[DD-PBE0 on HSE06 geometries] zinc-blende GaAs [F-43m], B on Ga's site next to interstitial H, charge 0, spin 1/2, about C3v symmetry, nucleus: As with 1 H at 2.02 Å and 3 Ga at 2.42 to 2.43 Å, with the most spin: arsenic-75 quadrupolar coupling constant CQ = 91.7 MHz, net unpaired spin inside the atomic Voronoi polyhedron = 0.490 electrons